Compound	Symmetry	Case	Theory	Remark	Result
Ru2Al3	I4/mmm, no. 139	substitutional tungsten impurity at the ruthenium site	r2SCAN + defect scattering theory	not checked against measurements	isotropic average of the dilute-limit defect resistivity per at.% 33.8 μΩ cm per at.%; a-axis residual resistivity per atomic percent in the dilute limit 29.5 μΩ cm per at.%; out-of-plane (c-axis) residual resistivity per at.%, dilute limit 42.2 μΩ cm per at.%
WSi2	I4/mmm, no. 139	tin diffusing by the vacancy mechanism, replacing silicon, with a silicon-site vacancy as its partner	PBEsol on r2SCAN geometries	not checked against measurements; activation energies built on it missed their lab check	migration barrier within the (001) plane 0.89 eV; Em (3D), upper bound 1.70 eV; energy of the highest solute–vacancy exchange transition state above the lowest-energy solute–vacancy pair 0.58 eV
β-Ga2O3	C2/m	Al on Ga's site next to interstitial O, charge -1, spin 1/2, on the Ga site with 6 O at a mean 2.00 Å, about C1 symmetry, nucleus: Ga with 6 O at 1.93 to 2.15 Å, 2.54 Å from the atom with the most spin	HSE06 hybrid DFT	this charge is never the stable one	⁶⁹Ga quadrupolar coupling constant CQ 20.5 MHz; ηQ 0.66; Voronoi atomic spin population ρ -0.005 electrons; net s-electron spin within the atom's projector augmented-wave sphere -0.002 electrons; site-projected net spin of p character (PAW sphere) -0.003 electrons; atomic d spin population ρd (PAW sphere) -0.001 electrons
aqueous-phase reaction of HF2⁻ and NH4⁺ with the silicon cluster model Si(SiH3)F2-SiH3 that breaks the Si–Si bond	-	extra explicit H2O: 3, etchant: 1 mol/L, preassociated, mechanism: associative	LC-ωPBE-D3(BJ)/SMD//B3LYP-D4	this method missed its lab check; no saddle was found, so a constrained structure stands in for it	G(TS2) − G(separated reactants) for the Si–Si bond-breaking step at 25 °C 81.9 kJ mol⁻¹; ΔG(TS3) vs. separated reactants (Si–F formation, H transfer, 25 °C) 85.4 kJ mol⁻¹
amorphous In-Zn-O with In:Zn = 1:3	-	O atom (bonded to 4 Zn; 3.67 Å from the defect) at interstitial H (charge -1; as a hydroxyl; nearest metals In at 2.4 Å, Zn at 2.5 Å, Zn at 2.6 Å, Zn at 2.8 Å and Zn at 2.9 Å)	r2SCAN meta-GGA	such values missed their lab check; a learned potential made the glass; it may ionize in a larger cell; metals trap two of the electrons, and in HSE06 such forms are almost never as stable as charge +1; includes a lasting rearrangement of the glass	C_Q(¹⁷O) -1.70 MHz; asymmetry parameter η of the electric field gradient tensor 0.19
BN	F-43m, no. 216	substitutional sulfur impurity at the nitrogen site, defect charge of +1	r2SCAN meta-GGA	-	sulfur–boron distance for the 4 closest boron neighbors 1.79 angstrom; harmonic sulfur–boron stretch constant for the 4 closest boron atoms 16.6 eV/Å²
zinc-blende InSb	F-43m	Hf on In's site	HSE06 hybrid DFT	this method missed its lab check	highest stable defect charge state 1 e; lowest stable charge state q 0.00 e
gaseous RuOF⁻	-	quintet, anion of: fluorooxoruthenium	ωB97M-V//ωB97X-D3(BJ)	the singlet is spin-contaminated, so the true gap may differ much; a ground state's spin is unsure	relative electronic energy of the singlet (quintet = 0) -0.02 eV
atomic O adsorbed on Ru(0001), with a quarter layer of O in hcp hollows (2×2)	-	coverage of 0.99 × 10¹⁴ cm⁻²	r2SCAN+rVV10	not checked against measurements; a bond of the surface opens	adsorption energy E_ads (negative = exothermic) -5.40 eV; adsorption energy with respect to 1/2 O2(g) -2.57 eV
gas-phase dissociative ionization e⁻ + GaBr3(PMe3) → GaBr3⁺ + PMe3 + 2 e⁻	-	-	B2GP-PLYP-D3(BJ)//ωB97X-D3(BJ)	not checked against measurements	Eth (thermochemical, 0 K) 12.00 eV
SiH on Br-precovered Mo(110) (6.2 Br/nm²)	-	in-plane cell area 1.12 nm²	optB88-vdW//rev-vdW-DF2	the same calculation in rev-vdW-DF2 missed its lab check on clean surfaces	formation energy ΔEf with respect to gaseous SiH4 and H2 -0.93 eV; ΔE_ads relative to the clean surface (positive = weaker adsorption) 0.46 eV
gas-phase reaction GaBr3 + H2O → GaBr2(OH) + HBr	-	-	ωB97M-V//PBE0-D3(BJ)	not checked against measurements	molar enthalpy of reaction, Δ_rH_m, at 298 K 61.0 kJ mol⁻¹; reaction Gibbs energy, ΔrG, at T = 298 K and p = 1 bar 58 kJ mol⁻¹; reaction Gibbs energy, ΔrG, at T = 500 K and p = 1 bar 55 kJ mol⁻¹; reaction Gibbs energy, ΔrG, at T = 700 K and p = 1 bar 51 kJ mol⁻¹
intrinsic fault in the stacking of the (111) planes of a random zincblende InP0.25As0.75 alloy	-	before any segregation	r2SCAN meta-GGA	this method missed its lab check	stacking fault energy (SFE) 26.1 mJ/m²
an adlayer of CH3O on Al-terminated θ-CuAl2(001)	-	1.46 nm² cell	rev-vdW-DF2	the surface itself rearranges; at best metastable in rev-vdW-DF2	φ (coverage 8.9 nm⁻²) 1.83 eV
clean m-HfO2(-111)	-	Si atom (in C4H12NSi; bonded to 2 H and N, and to O of the surface) of reacted SiH2(NHtBu)2 (split into C4H12NSi (on Hf and O) and C4H10N (on Hf)), coverage 0.76 × 10¹⁴ cm⁻²	r2SCAN on r2SCAN+rVV10 geometries	other products may be lower	ground-state QTAIM charge of Si 2.88 e; Q_Bader of Si (final state, incl. core-hole charge) 2.47 e; ΔN_Bader of the adsorbate (core-hole state minus ground state, overestimates charge transfer) 0.30
substitutional Al on Sc sites at the Al3Sc(111)/TaN(0001) interface (WC-type TaN, Ta-terminated)	-	interface supercell with 1:4 surface cells, twist 0°, TaN strain components -1.6% and -1.6%, 1 antisite atom per 0.87 nm²	RPBE	the same calculation in r2SCAN missed its lab check; an idealized interface, with no sites tried inside the TaN; the conductor would break within itself first	Rice–Wang cohesion change ΔW_sep per antisite atom on the TaN fracture surface (negative means embrittling, positive means strengthening) 0.58 eV
gas-phase reaction SnEt4 → SnHEt3 + C2H4	-	-	CCSD(T)//PBE0-D3(BJ)	not checked against measurements	ΔH‡_298K for a single step 319.1 kJ mol⁻¹
one Ga atom filling a single Ta vacancy 4.2 Å beneath the Si-terminated (10-12) facet of TaSi2	-	-	r2SCAN+rVV10 on rescaled rev-vdW-DF2 geometries	the same calculation in rev-vdW-DF2 missed its lab check on pure metals	substitutional impurity formation energy (μ_Ga set by gaseous GaH3 minus 3/2 H2, μ_Ta by bulk solid Ta) 2.70 eV
Ti at the Σ3 (111)[1-10] symmetric tilt grain boundary (coherent twin) in fcc Rh	-	substituting for Rh, 5.33 solute atoms per nm²	LAK + Landauer transport	the same calculation in r2SCAN missed its lab check on pure metals' clean boundaries; may not be converged	change in specific resistance relative to the clean grain boundary 0.26 fΩ m²; Sharvin-corrected specific resistance 0.328 fΩ m²; mean electron reflectance 42.2 %; Landauer conductance per unit area 1.289 ×10¹⁵ S/m²
non-crystalline Al2O3 layer over a non-crystalline InGa3Zn2O8 underlayer	-	interstitial H (charge +1; 0.7 Å into the amorphous InGa3Zn2O8 from the interface; nearest its centre are H at 0.0 Å, O at 1.0 Å and O at 2.0 Å) in a stack	PBEsol on HSE06 geometries	atoms' shifts narrowly missed their lab check; one small model of the interface; includes a wider rearrangement of the stack	initial-state Ga 2p XPS shift produced by the defect at a single atomic site 3.3 Å from its center 0.40 eV; initial-state O 1s XPS shift produced by the defect at a single atomic site 3.4 Å from its center 0.26 eV; initial-state Al 2p XPS shift produced by the defect at a single atomic site 3.4 Å from its center 0.22 eV; initial-state O 1s XPS shift produced by the defect at a single atomic site 3.5 Å from its center 0.40 eV
individual Re atom on substrate-free graphene with an isolated C monovacancy	-	-	HSE06+rVV10 on r2SCAN+rVV10 geometries	not checked against measurements; assumes that the spin changes freely; leaving the opening costs more	activation energy for penetration of the sheet from the site where it lands 3.76 eV
gas-phase reaction HCl + Si(OCH3)(OSiH3)3 → Si(OH)(OSiH3)3 + CH3Cl	-	second reactant: a molecular model of a methoxy group; surface modeled: silica	CCSD(T)//ωB97X-D3(BJ)	not checked against measurements	H(products) − H(reactants) at 298 K -23.4 kJ mol⁻¹
clean Pt(111)	-	reaction BuPO3H2 → O2P(OH)Bu* + H* (by O-H scission; BuPO3H2 = butylphosphonic acid), A = 1.07 nm² per cell	r2SCAN+rVV10	not checked against measurements; its electronic state is in doubt	reaction energy to the adsorbed products, relative to the separated reactants -1.57 eV
the gas-phase dissociative ionization e⁻ + SbFBr2 → SbBr2 + F⁺ + 2 e⁻	-	-	PBE0-D3(BJ)//ωB97X-D3(BJ)	not checked against measurements	Eth (thermochemical, 0 K) 21.82 eV